DFT results

HSE06 gives SrCaNH (space group Imma, No. 74) an energy relative to the composition-weighted average of Sr<sub>2</sub>NH and Ca<sub>2</sub>NH in their Fd-3m forms of 20.19 meV per atom.